Simulation summary

1. amorphous Si3N4 with 4.3 NH2 and 4.3 NH per nm², C atom (in C11H20O2; bonded to O and 2 C, and to N of the surface) of reacted 2,2,6,6-tetramethyl-3,5-heptanedione (enol) (inserted into a surface Si-N bond), coverage 0.43 per nm²: r2SCAN on r2SCAN+rVV10 geometries (remark: one small patch, and a learned potential made the glass; the surface is metastable, as it has a lower form; other products may be lower) Bader charge of C (ground state) 0.89 e, Bader charge of C (with the core hole, counting its charge) -0.21 e, adsorbate's gain of Bader electrons with the core hole (which overstates the charge transfer) 0.67
2. amorphous indium gallium zinc oxide with an atomic ratio of In:Ga:Zn = 4:1:1, In atom (neighbours O at 2.07, 2.11, 2.12 and 2.29 Å; H at 2.40 Å; nearest metal Zn at 2.90 Å; 1.94 Å from the defect) at an O vacancy with one H 3.5 Å away (charge 0; as H on metal; the missing O was bonded to 2 In, 1 Ga and 1 Zn; the metals nearest to the vacant site are Zn at 1.9 Å, In at 1.9 Å, Zn at 2.7 Å, In at 2.7 Å and In at 3.5 Å): HSE06 on r2SCAN geometries (remark: not checked against measurements; a learned potential made the glass; it may ionize in a larger cell; this method's Ga and In couplings were 30 to 70% too small in two measured radicals; the isotropic part lacks core polarization; this form is never the stable one in HSE06) isotropic ¹¹⁵In hyperfine coupling 1728 MHz, principal ¹¹⁵In hyperfine value (smallest in size) 1669 MHz, principal ¹¹⁵In hyperfine value (middle in size) 1671 MHz, principal ¹¹⁵In hyperfine value (largest in size) 1844 MHz
3. rearranged form of bare monoclinic HfO2(001), then modified (added HCl: 0.9 per nm²), recoil ejection of Cl from the surface, single recoil event of 6.909 eV, Cl knocked outward at 0° to the surface normal, starting 0.86 Å below the highest atom, 2 Cl-Hf bonds to the substrate, 1.06 nm² supercell at 0 K: r2SCAN molecular dynamics (remark: the fragment may still share charge with the slab where its flight was stopped) magnetic moment within the Cl's atomic spheres (at 8.71 fs) 0.00 μB, magnetic moment within the Cl's atomic spheres (at 17.71 fs) 0.00 μB, magnetic moment within the Cl's atomic spheres (at 26.71 fs) 0.00 μB, magnetic moment within the Cl's atomic spheres (at 37.21 fs) 0.00 μB, magnetic moment within the Cl's atomic spheres (at 49.21 fs) 0.00 μB, magnetic moment within the Cl's atomic spheres (at 62.71 fs) 0.00 μB
4. bare β-Mo2N(001), ordered monolayer of the thiol C8H18S (R-SH → RS* + ½ H2, R = octyl), 5.54 molecules per nm², 1 per cell: rev-vdW-DF2 (remark: not checked against measurements; r2SCAN+rVV10's magnetism here may be an artefact) work function of the uncoated surface 4.14 eV
5. elementary step N2H4* → NH2NH* + H* on C2H5-covered Ru(10-15) with 5.9 preadsorbed C2H5 per nm², 1.35 nm² of surface per periodic cell: RPBE//rev-vdW-DF2 (remark: not checked against measurements; the layer rearranges into a lower form than its reference; the layer rearranges into a higher form than its reference, and a lower one may exist; the layer has a lower arrangement that the search missed; the search may have missed a lower arrangement of the layer) reaction energy (each species adsorbed separately) -0.13 eV
6. rupture of the Ti–O linkage of Ti(OH)3–OSi(OH)3 (a molecular model of titanium silicate) on reaction with H3PO4 in water, pathway with the entering group first bound to the metal, at 1 M etchant with 3 more explicit waters: ωB97M-V/C-PCM//B3LYP-D4 (remark: this method missed its lab check; the metal has fewer neighbors than in many solids, so may react far more easily than its film; the metal may hold too few waters; ωB97M-V's barriers on metals are below measured ones; forms with a further bridge, which can be much lower, were left out) Gibbs energy barrier at 25 °C (largest rise from the reactants or any minimum reached first) 49.9 kJ/mol, log10 of the Eyring rate per bond in s⁻¹ (25 °C, 1 mol/L of etchant) 4.1
7. substitutional Pd on one Si site 6.1 Å below the Si-terminated CoSi2(111) surface: rev-vdW-DF2 (remark: this method missed its lab check on pure metals; the thin clean slab is slightly more stable with its upper planes slid) substitution energy (Pd taken from solid Pd, Si returned to solid Si) 0.77 eV
8. cubic BN (F-43m) with Si on 1.56% of the N sites (1.3×10²¹ cm⁻³), periodic array of neutral dopants, at the undoped r2SCAN lattice, site symmetry 3m, no spin-orbit coupling: TASK on r2SCAN geometries (remark: not checked against measurements; another form is close in energy, and other methods may prefer it) computed mean energy of the lowest minority-spin Si p level in the gap (above the valence band edge) 1.80 eV, computed bottom of the lowest minority-spin Si p level in the gap (above the valence band edge) 1.61 eV, computed top of the lowest minority-spin Si p level in the gap (above the valence band edge) 2.04 eV, filling of the lowest minority-spin Si p level in the gap 100 %, share on Si of the lowest minority-spin Si p level in the gap 27 %
9. bare Ge(100), with buckled dimers (p(2×2)), band of the Ge-N stretch of N bonded to two C and Ge (the higher in wavenumber of 2 such; one mode per cell) at the reacting site after the step Hf(NEtMe)4 → Hf(NEtMe)3* + NEtMe*, 1.3 nm² cell: GGA-PBEsol (remark: not checked against measurements; another conformer than in r2SCAN+rVV10; the product may have lower forms; rough, from few k-points) infrared intensity (per cell, summed over both in-plane directions) 63 km/mol
10. non-crystalline Ga-Zn oxide of metal composition Ga:Zn = 5:1, O atom (bonded to 3 Ga at 1.82 to 1.98 Å) (the higher in coupling of 2 such), sample 6, generated by quenching, no defect introduced: r²SCAN (remark: such values missed their lab check; a learned potential made the glass) quadrupole coupling C_Q of ¹⁷O 5.81 MHz, field-gradient asymmetry η 0.06
11. reaction Al(Me-amd)* → Al* + Me-amd* on Al/Ru-terminated RuAl(110), Me-amd: N,N'-dimethylacetamidinate: optB88-vdW//rev-vdW-DF2 (remark: this method puts whole depositions too far uphill) reaction energy (each species adsorbed separately) 0.31 eV
12. gas-phase dissociative electron attachment e⁻ + SnF(hmds) → Sn(hmds)⁻ + F, hmds: bis(trimethylsilyl)amido: B2GP-PLYP-D3(BJ)//ωB97X-D3(BJ) (remark: not checked against measurements) thermochemical threshold energy at 0 K 4.18 eV